Computed values

| crystal | space group | system | theory | remark | result |
|---|---|---|---|---|---|
| Ca2PF | Pmmn | (010) surface, 6.4 Å film | PBEsol | - | work function φ 2.6 eV |
| cubic TiAl3 | - | - | rSCAN | - | density of states N(E) averaged over approximately EF ± 0.4 eV 0.528 states/eV per atom |
| SrCaAg | #107 | - | HSE06 | doubtful: it includes the strain energy of another functional's geometry | E_f -0.2 eV/atom |
| V8Mo3WNi4 | I4/mmm | - | r2SCAN | - | cell volume per atom 13 Å^3/atom |
| AuCuSnBi | P3m1 | - | r2SCAN | - | E_f 0.0 eV/atom |
| PtZn3(100) surface | #139 | 9.5 Å film | HSE06 | - | calculated VBM–CBM gap 0.0 eV |
| Ba6Ni2S3O5 | C2 | - | SCAN+rVV10 | - | net spin moment 0.2 Bohr magnetons per atom |
| La2Ir4CoAs3 | #115 | neutral missing iridium atom (site 2 of 3), 30-atom cell | r2SCAN | - | average outward breathing displacement of the defect's nearest neighbours -0.079 Å; maximum atomic displacement in the host lattice 0.095 Å |
| ZrAuGaSn | Pmmm | Tl substituting for Ga, 1 in 8 | r2SCAN-L | - | density of states N(E) averaged over approximately EF ± 0.4 eV 0.437 states/eV per atom |
| Y2CuO4(110) surface | #64 | 7.4 Å film | PBEsol | - | density of states N(E) averaged over approximately EF ± 0.2 eV 0.237 states/eV per atom |
| YScPd | P-62m | (10-10) surface, 18.3 Å film | r2SCAN | - | density of states N(E) averaged over approximately EF ± 0.2 eV 1.129 states/eV per atom |
| GaAl4As2Sb3 | I-4m2 | - | HSE06 | - | calculated maximum gap around the Fermi energy 1.596 eV; calculated highest occupied to lowest unoccupied eigenvalue gap 1.596 eV |
| ZrFe2OsB2 | #65 | - | HSE06 | doubtful: it includes the strain energy of another functional's geometry | alloy formation enthalpy from the P6/mmm parent compounds ZrFe3B2 and ZrOs3B2 -117.6 meV per atom |
| AlB3N2P2 | #8 | - | rev-vdW-DF2 | doubtful | hole effective mass (harmonic mean over directions) 0.635 m_0 |
| Ti2SnN | #160 | - | HSE06 | - | density of states N(E) averaged over approximately EF ± 0.2 eV 0.441 states/eV per atom; mean carrier speed at the Fermi energy 4.896 10⁵ m/s |
| Hf3PtAl3Ge2(10-10) surface | #189 | 11.7 Å film | HSE06 | - | work function φ 3.6 eV |
| Sr2ZnNAs(010) surface | #11 | 6.0 Å film | PBEsol | - | IP 3.6 eV |
| MgLaSn(100) surface | #129 | 9.2 Å film | optB88-vdW | - | work function φ 3.1 eV |
| Zr2Ni4GaSb | #164 | - | PBEsol | - | lowest Γ-point phonon frequency excluding acoustic modes (imaginary reported as negative) 102.9 cm^-1 |
| Sc4S5Se | C2/m | (010) surface, 5.5 Å film | PBEsol | - | electron affinity χ 4.6 eV |
| Ti2TaAg3Al6 | #107 | neutral tantalum antisite on the silver site (next to 6 Ag, 2 Al and 4 Ti), 48-atom cell, from the pure elements | r2SCAN | - | E_form 0.9 eV |
| In5N2PAs2 | #8 | arsenic-site tin, 1 in 6 | HSE06 | - | density of states N(E) averaged over approximately EF ± 0.4 eV 0.065 states/eV per atom |
| LaCo2AsN(100) surface | #63 | 7.5 Å film | r2SCAN | - | net spin moment 0.5 Bohr magnetons per atom |
| RaAs2O6(10-11) surface | #162 | 7.0 Å film | HSE06 | - | γ_surf 0.3 J/m² |
| LaBrI2(001) surface | #11 | 7.5 Å film | SOGGA | - | IP 6.4 eV |
| InBiS2 | C2/m | (010) surface, 9.3 Å film | SevenNet-l3i5 (machine-learned potential) | - | γ_surf 0.3 J/m² |
| W5Mo7(100) surface | #12 | 20.0 Å film | HSE06 | - | calculated VBM–CBM gap 0.0 eV |
| MgHgSi2P4 | I-4 | Cd substituting for Hg, 1 in 5 | WC | - | calculated maximum gap around the Fermi energy 1.482 eV; calculated highest occupied to lowest unoccupied eigenvalue gap 1.482 eV |
| Cd3HgS4 | #115 | sulfur-site antimony (next to 4 Cd), 1 in 16 | HSE06 | - | calculated highest occupied to lowest unoccupied eigenvalue gap 0.000 eV |
| MgScRh4 | #216 | - | PBEsol | - | density of states N(E) averaged over approximately EF ± 0.4 eV 0.861 states/eV per atom |
| AlInV2O8 | C2/m | - | MACE-MPA-0 (machine-learned potential) | - | transverse sound velocity vt of the polycrystalline aggregate 3.541 km/s; θD from elastic constants 500.1 K |
| HfMoZr6O16 | #23 | - | PBEsol | - | net spin moment 0.1 Bohr magnetons per atom |